compound  theory  distance to the nearest Ta atom (at the easiest hop's saddle) [Å]  height above the clean surface's outermost atom (at the easiest hop's saddle) [Å]  Bader charge (at the easiest hop's saddle) [e]  magnitude of its Hirshfeld spin moment (at the easiest hop's saddle) [μB]
isolated Mn adatom on Ta(110) under 1.5% biaxial tensile strain  r2SCAN+rVV10  2.64  2.12  0.04  4.43